Calculated properties

crystal  symmetry  case  theory  remark  result
gaseous borazine  -  -  ωB97M-V//ωB97X-D3(BJ)  -  change in the cation's energy on relaxing from the neutral's geometry -0.33 eV
La5B2N6  C2/m  crystal structure from r²SCAN, cell edges b, c, a in order of increasing length  r2SCAN + spin-orbit coupling + Boltzmann transport with a constant mean free path  the same calculation in r2SCAN missed its lab check; so anisotropic that a polycrystal's value can lie far from the mean  ordinary weak-field Hall coefficient at 295 K (negative if electron-like) (averaged over directions) -23.0 ×10⁻¹⁰ m³/C
C2H4* on ScSi(010) (Sc/Si termination, cell with c < a < b)  -  -  rev-vdW-DF2  this method missed its lab check  adsorption energy (negative if bound) -0.91 eV; formation energy (against CH4(g) and H2(g)) 1.44 eV
polar orthorhombic (Pca21) ZrO2 with Sr on 3.12% of the cation sites and compensating vacancies on 1.56% of the O sites  -  (111) film at -1% biaxial strain, one quasi-random Zr31SrO63 cell, single domain, axis 1 the long one and 3 along the polarization as counted from fluorite  DFT-r2SCAN  not checked against measurements  elastic constant C11 365 GPa; elastic constant C22 368 GPa; elastic constant C33 365 GPa; elastic constant C23 123 GPa; elastic constant C13 113 GPa; elastic constant C12 144 GPa